{"compound": "Zr3Ir on 4H-SiC(000-1)", "method": "r2SCAN with HSE06 band edges", "remark": "this method failed its lab check", "n-type Schottky barrier [eV]": 1.45, "p-type Schottky barrier [eV]": 1.69}
{"compound": "Ru/InAlP2 (110) metal-semiconductor junction", "method": "r2SCAN with HSE06 band edges", "remark": "this method failed a lab check: a barrier's change between two contacts on one III–V crystal; this method failed a lab check: a barrier's change between two nitrides or other such compounds on Si or Ge", "n-type Schottky barrier [eV]": 0.92, "p-type Schottky barrier [eV]": 1.31}